Simulation summary

* TiV<sub>2</sub>NbO<sub>8</sub> [Pm, no. 6]: HSE largest atomic spin magnetic moment 1.657 μ_B
* trirutile Ta<sub>2</sub>VO<sub>6</sub>: PBEsol+SOC (remark: not the ground state) largest atomic spin magnetic moment 2.301 μ_B, maximum absolute m<sub>orb</sub> over all atomic sites 0.055 μ_B
* Al₈AgWTi₂ [P4mm, no. 99], substitutional Ge on the Al site (Ge(Al)) (next to 8 Al and 4 W), 1 out of 16: r²SCAN (remark: doubtful: a missing or small moment may come from starting with too little spin, or none) largest atomic spin magnetic moment 0.000 μ_B
* Li2O [Fm-3m], Mn substituting for Li, 1 in 32: GGA-PBEsol largest atomic spin magnetic moment 3.471 μ_B
* Mn<sub>2</sub>Cr<sub>3</sub>FeO<sub>8</sub> [R-3m, no. 166]: r²SCAN largest atomic spin magnetic moment 4.058 μ_B
* CoC4N2H8O4 [C2/m]: r²SCAN+rVV10 largest atomic spin magnetic moment 2.655 μ_B
* Ca<sub>2</sub>MnSbO<sub>6</sub> [P2<sub>1</sub>/m, no. 11]: optB88-vdW (remark: not the ground state) largest atomic spin magnetic moment 3.588 μ_B
* K<sub>2</sub>SrBe<sub>2</sub>F<sub>8</sub> [R-3m, no. 166], Ga at the Be position, substituted fraction x = 1/8: HSE (remark: doubtful: two programs disagree under PBEsol) largest atomic spin magnetic moment 0.167 μ_B